Computed values

crystal, symmetry, system, functional, theoretical energy gap [eV]
NaAlS2, P-3m1, -, HSE12, 4.03
ZrTeS4, P2/m, -, r²SCAN+rVV10, 1.17
AgAu2In3, R3m, -, mBEEF, 0.00
Al2As3In2Sb, R3m, +1% uniaxial strain along [1-100], HISS, 0.61